DFT results

[r²SCAN] Ag3AuCd (No. 11): net magnetic moment = 0.0 μB per atom
[a hydrogen-like model (on r2SCAN's band mass)] In4SnSe4 (No. 205), Cl_i center (remark: a hydrogen-like estimate): defect's donor level, below the conduction-band bottom = 0.01 eV, defect's deepest level, from the nearer band edge = 0.01 eV
[r²SCAN] orthorhombic calcium titanium oxide (No. 62), without spin polarization: density = 4.05 g/cm³, cohesive energy = 6.51 eV/atom [expt.: CaTiO3 (perovskite, Pnma): density = 4 g/cm³ (specific gravity)]
[r²SCAN] ZrZn2Sn (111) surface (No. 123): work function = 4.3 eV
[r²SCAN] spinel magnesium scandium sulfide: density = 2.66 g/cm³, energy above competing phases = -14 meV/atom, cohesive energy = 5.15 eV/atom
[r2SCAN+rVV10] Ag6Au7 (No. 166): density = 14.19 g/cm³, energy above competing phases = 103 meV/atom, cohesive energy = 3.49 eV/atom, states at Fermi level = 0.25 per eV per atom
[r2SCAN+rVV10] cesium monouranate (No. 139): net magnetic moment = 0.0 μB per atom
[r²SCAN] Ir6Sn5B2 (No. 189): bulk modulus = 193 GPa
[r²SCAN] Mg33Pt16Sn15 (No. 42), without spin polarization: formation energy = -0.6 eV per atom
[r²SCAN] Zr3Nb2Ge3 (No. 193): formation energy = -0.8 eV per atom
[r²SCAN] CdZn2Te3 (No. 9): formation energy = -0.6 eV per atom
[r2SCAN+rVV10] Au3In20VSe32 (No. 8) (remark: the magnetic order is undecided): largest atomic moment = 2.33 μB, magnetisation = 0.02 T, size of the spin polarisation at Fermi level = 11 %, lead of parallel spins over the best other order = 4 meV per magnetic atom
[HSE06 with spin-orbit coupling] Ba3AlSb3 (No. 64): excess of the least direct gap over the band gap by HSE06 with spin-orbit coupling = 0.00 eV, narrowing of HSE06's band gap by spin-orbit coupling = 0.17 eV
[r2SCAN+rVV10] AgGe2Te3 (No. 71), neutral V_Ge center, Ge-rich: formation energy = 0.4 eV
[r²SCAN] CaPt3O6 (No. 65): bulk modulus = 207 GPa
[r²SCAN] Gd3ScO6 (111) surface (No. 206): surface energy = 1.0 J/m²